At the r2SCAN+rVV10 level, β-phase Si₃N₄(101̄0) with 4.5 NH₂ and 4.5 NH per nm² and 1.5 HCl per nm² adsorbed on it (cell area 1.32 nm²) shows a n_bb,broken per simulation cell of 0. At the r2SCAN+rVV10 level, Ir(111) + 7.9 O/nm² (adsorbed on the bare surface) (cell area 0.76 nm²) shows a n_bb,broken per simulation cell of 0. According to r2SCAN+rVV10, α-cristobalite SiO₂(101) in reconstructed form, with surface NH₂, after adsorption of 0.6 HF per nm² (cell area 1.63 nm²) (remark: the surface is metastable, as it has a lower form) has a n_bb,broken per simulation cell of 0. At the r2SCAN+rVV10 level, anatase TiO₂(101) with 7.8 HCl per nm² adsorbed on the clean surface (cell area 1.16 nm²) (remark: a rebuilt layer, which a real surface needn't reach) shows a n_bb,broken per simulation cell of 2. At the r2SCAN+rVV10 level, initially bare Ag(111), after adsorbing 27.8 H per nm² (0.86 nm² cell) (remark: a rebuilt layer, which a real surface needn't reach) shows a n_bb,broken per simulation cell of 36. At the r2SCAN+rVV10 level, Si(100)-p(2×2) + 1.7 I/nm², adsorbed on the bare buckled-dimer surface (cell area 1.18 nm²) shows a n_bb,broken per simulation cell of 0. At the r2SCAN+rVV10 level, H-terminated 4H-SiC(0001̄) (one H per top C) with 1.0 H per nm² replaced by I (cell area 0.98 nm²) (remark: on the hexagonally stacked one of this polytype's two terraces) shows a n_bb,broken per simulation cell of 0.